Computed values

1. Sn2Ge2C (Cm): AM05 (remark: doubtful: it includes the strain energy of another functional's geometry) enthalpy of formation 0.51 eV atom⁻¹
2. TaSe2 (P63/mmc): PET-OMAD-S (machine-learned potential) (remark: doubtful: it includes the strain energy of another functional's geometry) enthalpy of formation -0.83 eV atom⁻¹
3. CuAl3 (#12): PET-MAD-S 1.6 (machine-learned potential) enthalpy of formation -0.06 eV atom⁻¹
4. HfVSe4 (#12): PBEsol (remark: doubtful: it includes the strain energy of another functional's geometry) enthalpy of formation -0.99 eV atom⁻¹
5. InScO3 (R3c): LDA (remark: doubtful: it includes the strain energy of another functional's geometry) enthalpy of formation -2.91 eV atom⁻¹
6. Ti3Pb (#194): SevenNet-0 (machine-learned potential) enthalpy of formation -0.12 eV atom⁻¹
7. ScInGa2Al2N6 (#8): PET-OMat-S (machine-learned potential) enthalpy of formation -0.86 eV atom⁻¹
8. VAsO5 (Pmn21), sheet, 1 layer: PBE+D3(BJ) enthalpy of formation -1.50 eV atom⁻¹
9. BiSbS2I2 (#31): SevenNet-0 (machine-learned potential) (remark: doubtful: it includes the strain energy of another functional's geometry) enthalpy of formation -0.42 eV atom⁻¹
10. Ti3CrN4 (#12): optB88-vdW (remark: doubtful: it includes the strain energy of another functional's geometry) enthalpy of formation -1.83 eV atom⁻¹
11. Sn3Si2GeO12 (P2): r2SCAN enthalpy of formation -2.02 eV atom⁻¹
12. AgInSn (#8): PBEsol (remark: doubtful: it includes the strain energy of another functional's geometry) enthalpy of formation 0.05 eV atom⁻¹